Computed values

CaCo2Si2 (I4/mmm) / BEEF-vdW / density of states within about 0.4 eV of the Fermi level: 0.539 states/eV per atom / highest zone-centre vibration of the computed cell: 383.7 cm⁻¹
Ga5As4Bi (Imm2, no. 44) / MS-B86bl / volume: 24.9 Å³ per atom
WRuCo2 (P4/mmm) / HSE (remark: without LO-TO splitting) / highest zone-center phonon: 301 cm⁻¹
Ir3Re (P63/mmc, no. 194) / HSE12 / calculated band gap: 0.00 eV